We ran PBEsol+SOC on Fe2Pt (P-3m1) (at 10 GPa) and found that its net magnetic moment μ is 1.97 μB/atom.
We ran DFT (PBEsol) on Cd5 Cu4 Mn1 (P4/mmm) and found that its net magnetic moment μ is 0.35 μB/atom.
When Rh2 Ru1 Sn3 U3 (P-6) ((0001) plane strained biaxially by +1%) is calculated with PBEsol+SOC, the net magnetic moment μ is 0.52 μB/atom.
We ran MGGAC on Ba1 Bi2 Mn1 O8 (C2/m) and found that its net magnetic moment μ is 0.25 μB/atom.
When Co1 Mg1 Mn2 (F-43m) is calculated with optB88-vdW (remark: not the ground state), the net magnetic moment μ is 1.89 μB/atom.
We ran DFT (PBEsol) on Mn1 S4 Ti2 (C2/m) (at p = 2 GPa) and found that its net magnetic moment μ is 0.39 μB/atom.
When PbTi2HfO6 (Fm-3m) (at 8 GPa) is calculated with LAK (remark: doubtful), the net magnetic moment μ is 0.19 μB/atom.
We ran DFT (PBEsol) on C1 Ga1 Mn1 Nb1 (P-6m2) and found that its net magnetic moment μ is 0.21 μB/atom.
We ran LDA+U on O12 Re1 U3 (Im-3m) ((110) plane strained biaxially by +2.25%) and found that its net magnetic moment μ is 0.06 μB/atom.
When Co3 Ni4 Ru1 Si4 (Cm) is calculated with DFT (PBEsol), the net magnetic moment μ is 0.06 μB/atom.
When Co1 Pt6 Sn1 (P4/mmm) is calculated with PBEsol+SOC, the net magnetic moment μ is 0.41 μB/atom.
We ran DFT (PBEsol) on Mn1 O8 Sn2 Ta1 (Imm2) (remark: doubtful: the cell isn't fully relaxed) and found that its net magnetic moment μ is 0.33 μB/atom.
When Ag1 O6 Os1 Ta1 (P312) is calculated with optB88-vdW, the net magnetic moment μ is 0.16 μB/atom.
We ran DFT-LDA on Co1 Fe4 Ta5 (P4/mmm) and found that its net magnetic moment μ is 0.44 μB/atom.
When Bi1 In2 Ir1 O8 (Cmmm) ((001) plane strained biaxially by +1.6%) is calculated with DFT (PBEsol), the net magnetic moment μ is 0.13 μB/atom.
When Cu4 Fe1 Ni4 (I4/mmm) is calculated with DFT (PBEsol), the net magnetic moment μ is 0.50 μB/atom.
We ran optB86b-vdW on plutonium diselenide (PuSe2) (P4/nmm) ((001) plane strained biaxially by +0.5%) and found that its net magnetic moment μ is 1.64 μB/atom.
We ran DFT (PBEsol) on MnCu2TeO6 (R3) (+1.5% biaxial strain in the (0001) plane, other dimensions held) (remark: doubtful) and found that its net magnetic moment μ is 0.11 μB/atom.
We ran DFT (PBEsol) on Mo1 Pd9 Ta2 (P4/mmm) ((001) plane strained biaxially by +2.4%) (remark: doubtful) and found that its net magnetic moment μ is 0.32 μB/atom.
When VRhAu (I4mm) (on the lattice of NbRhAu) is calculated with DFT (PBEsol), the net magnetic moment μ is 0.10 μB/atom.
When 1T-VSe2 (P-3m1) (at 0.5 GPa) is calculated with AM05+SOC, the net magnetic moment μ is 0.22 μB/atom.
We ran OFR2 on CsCl-type cobalt monosilicide (Pm-3m) (uniaxial strain ε = +1% along [111]) and found that its net magnetic moment μ is 0.36 μB/atom.
We ran sX-LDA on Ba2PtNiO6 (Fm-3m) and found that its net magnetic moment μ is 0.40 μB/atom.
We ran MS-PBEl on Co6 Ta1 W1 (Pmm2) ((001) plane strained biaxially by +2%) and found that its net magnetic moment μ is 0.38 μB/atom.
We ran PBEsol+SOC on Fe1 Mn4 Ni4 Pt1 (P4mm) ((001) plane strained biaxially by +1.6%) and found that its net magnetic moment μ is 1.92 μB/atom.
We ran r2SCAN meta-GGA on Au1 C1 Cr1 Sc2 (Cmmm) (↑↑ spin arrangement) and found that its net magnetic moment μ is 0.50 μB/atom.
We ran DFT (PBEsol) on Ag3 Co4 (R-3m) (uniaxial strain ∥ [11-20]: +1.5%, transverse dimensions constant) and found that its net magnetic moment μ is 0.97 μB/atom.
When Bi1 Fe1 O6 Sr1 Ti1 (R3) is calculated with HSE06 hybrid DFT (remark: not the ground state), the net magnetic moment μ is 0.50 μB/atom.
We ran LDA (VWN) on Co1 Ga1 Ni2 (P4/mmm) (-3% (001) biaxial strain, out-of-plane dimension fixed) and found that its net magnetic moment μ is 0.41 μB/atom.
We ran DFT-LDA on Al1 B4 Mn3 (Pmmm) ((001) plane strained biaxially by +2%) and found that its net magnetic moment μ is 0.23 μB/atom.
We ran PBEsol+SOC on Al3 Mn1 Pb2 Y3 (P-62m) and found that its net magnetic moment μ is 0.18 μB/atom.
We ran revTPSS on Co7Au (Fm-3m) and found that its net magnetic moment μ is 1.54 μB/atom.